DFT results

## bare TiN(100) surface, reaction [C8H17O3P]H* + Ru(EtCp)2 → [C8H17O3P]Ru(EtCp)* + EtCpH (Ru(EtCp)2 = bis(ethylcyclopentadienyl)ruthenium) at a full inhibitor layer of octylphosphonic acid (bound by OctPO3H2 → PC8H18O3* + ½ H2; 5.0 per nm²), at a gas pressure of 10 Pa, in a 1.78 nm² simulation cell
transition-state theory on optB88-vdW//r2SCAN+rVV10 results
remark: not checked against measurements; from a constrained structure, not a true saddle; its electronic state is in doubt; the final products' energy is unknown; with estimated vibrations
log10 of net reaction events per site per second at 150 °C, disregarding competing reactions: -90.2
log10 of net reaction events per site per second at 250 °C, disregarding competing reactions: -73.1
log10 of net reaction events per site per second at 350 °C, disregarding competing reactions: -61.5

## clean (100) surface of copper, reaction MoCl5 → MoCl4* + Cl* at a full inhibitor layer of (dimethylamino)trimethylsilane (bound by SiMe3(NMe2) → SiC5H14N* + ½ H2; 2.0 per nm²), less one molecule per cell,, at a gas pressure of 10 Pa, in a 1.01 nm² simulation cell
transition-state theory on r2SCAN+rVV10 results
remark: not checked against measurements; the product can fall back, so it assumes a further step that takes 1 s; with estimated vibrations
log10 of net reaction events per site per second at 250 °C, disregarding competing reactions: -1.8
log10 of net reaction events per site per second at 400 °C, disregarding competing reactions: -1.3
log10 of net reaction events per site per second at 550 °C, disregarding competing reactions: -0.9

## bare (010) surface plane of NiSi (Pnma indexing, shortest cell edge along b), reaction Hf(NMe2)4 → Hf(NMe2)3* + NMe2* (Hf(NMe2)4 = tetrakis(dimethylamido)hafnium) at a full inhibitor layer of aniline (bound by aniline → C6H6N* + H*; 2.7 per nm²), at a gas pressure of 10 Pa, in a 1.13 nm² simulation cell
transition-state theory on r2SCAN+rVV10 results
remark: not checked against measurements; from a constrained structure, not a true saddle; the product can fall back, so it assumes a further step that takes 1 s; the slab has a lower form; with estimated vibrations
log10 of net reaction events per site per second at 150 °C, disregarding competing reactions: -38.4
log10 of net reaction events per site per second at 250 °C, disregarding competing reactions: -35.1
log10 of net reaction events per site per second at 350 °C, disregarding competing reactions: -32.8

## amorphous MoO3 with 4.1 OH per nm² (a model of molybdenum's native oxide), carrying the product of O-H* + MoO2(acac)2 → O-MoO2(acac)* + Hacac, reaction MoO2(acac)* + H2 → MoHO(OH)(acac)*, 1.46 nm² cell, gas at 10 Pa
transition-state theory on optB88-vdW//r2SCAN+rVV10 results
remark: not checked against measurements; a structure isn't fully relaxed; one patch of a glass that a learned potential made; the precursor's own reaction is doubtful; the product can fall back, so it assumes a further step that takes 1 s; with estimated vibrations
log10 of net reaction events per site per second at 150 °C, disregarding competing reactions: -19.3
log10 of net reaction events per site per second at 250 °C, disregarding competing reactions: -17.5
log10 of net reaction events per site per second at 350 °C, disregarding competing reactions: -16.4
log10 of net reaction events per site per second at 450 °C, disregarding competing reactions: -15.5

## methylated amorphous SiO2 (a model of SiOCH), with 2.8 Si-CH3 and 1.4 OH per nm², carrying the product of O-H* + Mo(PhEt)2 → O-Mo(PhEt)(PhEt·H)*, reaction Mo(PhEt)(PhEt·H)* + H2 → MoH(PhEt)(PhEt·H)* + H* (with that H on an atom that held the fragment), at a gas pressure of 10 Pa, in a 1.45 nm² simulation cell
transition-state theory on r2SCAN+rVV10 results
remark: not checked against measurements; a by-product's leaving isn't counted; a lower path may exist; a product has no bond to the surface, and might desorb; one patch of a glass that a learned potential made; other bonds change too; the precursor's own reaction is doubtful; the product can fall back, so it assumes a further step that takes 1 s; the slab may have a lower form; with estimated vibrations
log10 of net reaction events per site per second at 150 °C, disregarding competing reactions: -10.7
log10 of net reaction events per site per second at 250 °C, disregarding competing reactions: -10.8
log10 of net reaction events per site per second at 350 °C, disregarding competing reactions: -10.9
log10 of net reaction events per site per second at 450 °C, disregarding competing reactions: -11.1

## a-Si3N4 surface bearing 4.3 NH2 groups and 4.3 NH groups per nm², reaction N-H* + Ru(EtCp)(NC4H4) → N-Ru(EtCp)* + pyrrole (Ru(EtCp)(NC4H4) = (ethylcyclopentadienyl)(pyrrolyl)ruthenium), at a gas pressure of 10 Pa, in a 1.16 nm² simulation cell
transition-state theory on ωB97M-V//r2SCAN+rVV10 results
remark: r2SCAN+rVV10 missed its lab check on sticking probabilities; an upper limit; its edge-sharing tetrahedra may be unusually reactive; one patch of a glass that a learned potential made; the slab has a lower form
log10 of net reaction events per site per second at 150 °C, disregarding competing reactions: -7.6
log10 of net reaction events per site per second at 250 °C, disregarding competing reactions: -6.5
log10 of net reaction events per site per second at 350 °C, disregarding competing reactions: -5.7
log10 of net reaction events per site per second at 450 °C, disregarding competing reactions: -5.1

## amorphous TiO2 slab with a surface OH density of 4.1 nm⁻² after a single ligand exchange between (NtBu)2(NMe2)2Mo and O-H* giving O-Mo(NtBu)2(NMe2)* and Me2NH, reaction Mo(NtBu)2(NMe2)* + H2 → MoH(NtBu)2* + HNMe2 (with further changes of bonds), at a gas pressure of 10 Pa, in a 1.46 nm² simulation cell
transition-state theory on HSE06-D3(BJ)//r2SCAN+rVV10 results
remark: not checked against measurements; one patch of a glass that a learned potential made; other bonds change too; the precursor's own reaction is doubtful
log10 of net reaction events per site per second at 150 °C, disregarding competing reactions: -0.6
log10 of net reaction events per site per second at 250 °C, disregarding competing reactions: -0.1
log10 of net reaction events per site per second at 350 °C, disregarding competing reactions: 0.2
log10 of net reaction events per site per second at 450 °C, disregarding competing reactions: 0.4

## a-HfO2 slab with 6.7 surface OH per nm², reaction [C6H5FN]* + HfCl4 → Cl* + [C6H5FN]HfCl3 at a full inhibitor layer of FC6H4NH2 (bound by FC6H4NH2 + OH* → C6H5NF* + H2O; 3.3 per nm²), at a gas pressure of 10 Pa, in a 1.19 nm² simulation cell
transition-state theory on HSE06-D3(BJ)//r2SCAN+rVV10 results
remark: not checked against measurements; from a constrained structure, not a true saddle; in the adsorbed product the ligand only bridges to the surface; one patch of a glass that a learned potential made; the constraint may raise the top; with estimated vibrations
log10 of net reaction events per site per second at 150 °C, disregarding competing reactions: 0.1
log10 of net reaction events per site per second at 250 °C, disregarding competing reactions: -0.1
log10 of net reaction events per site per second at 350 °C, disregarding competing reactions: -0.3

## clean (0001) surface of ruthenium, reaction [C4H9Si]H* + Hf(NMe2)4 → [C4H9Si]Hf(NMe2)3* + HNMe2 (Hf(NMe2)4 = tetrakis(dimethylamido)hafnium) at a full inhibitor layer of butylsilane (bound by SiH3(nBu) → SiC4H10* + H2; 6.3 per nm²), at a gas pressure of 10 Pa, in a 1.57 nm² simulation cell
transition-state theory on r2SCAN+rVV10 results
remark: not checked against measurements; from a constrained structure, not a true saddle; the final products' energy is unknown; the reference layer relaxed to a lower form; with estimated vibrations
log10 of net reaction events per site per second at 150 °C, disregarding competing reactions: -133.2
log10 of net reaction events per site per second at 250 °C, disregarding competing reactions: -109.0
log10 of net reaction events per site per second at 350 °C, disregarding competing reactions: -92.6

## unpassivated a-Al2O3 slab without adsorbates, reaction HfCl4 → HfCl3* + Cl* at a full inhibitor layer of aniline (bound by aniline → C6H6N* + H*; 2.7 per nm²), at a gas pressure of 10 Pa, in a 1.11 nm² simulation cell
transition-state theory on optB88-vdW//r2SCAN+rVV10 results
remark: not checked against measurements; one patch of a glass that a learned potential made; other bonds change too; the product can fall back, so it assumes a further step that takes 1 s; with estimated vibrations
log10 of net reaction events per site per second at 150 °C, disregarding competing reactions: -13.2
log10 of net reaction events per site per second at 250 °C, disregarding competing reactions: -12.4
log10 of net reaction events per site per second at 350 °C, disregarding competing reactions: -12.6

## bare W(110), reaction MoCl5 → MoCl4* + Cl* at a full inhibitor layer of pinacolborane (bound by HBpin → BC6H12O2* + ½ H2; 2.7 per nm²), less one molecule per cell,, 1.48 nm² cell, gas at 10 Pa
transition-state theory on optB88-vdW//r2SCAN+rVV10 results
remark: not checked against measurements; from a constrained structure, not a true saddle; other bonds change too; with estimated vibrations
log10 of net reaction events per site per second at 250 °C, disregarding competing reactions: 4.1
log10 of net reaction events per site per second at 400 °C, disregarding competing reactions: 4.1
log10 of net reaction events per site per second at 550 °C, disregarding competing reactions: 4.0

## Mo(110)-(2×1)-O (0.5 ML, threefold hollow sites), reaction [C6H6N]* + HfCl4 → Cl* + [C6H6N]HfCl3* at a full inhibitor layer of aniline (bound by aniline → C6H6N* + ½ H2; 3.9 per nm²), less one molecule per cell,, at a gas pressure of 10 Pa, in a 1.82 nm² simulation cell
transition-state theory on rev-vdW-DF2//r2SCAN+rVV10 results
remark: not checked against measurements; from a constrained structure, not a true saddle; the product can fall back, so it assumes a further step that takes 1 s; the top may be a constrained point on the way into the layer; with estimated vibrations
log10 of net reaction events per site per second at 150 °C, disregarding competing reactions: -11.2
log10 of net reaction events per site per second at 250 °C, disregarding competing reactions: -11.6
log10 of net reaction events per site per second at 350 °C, disregarding competing reactions: -11.9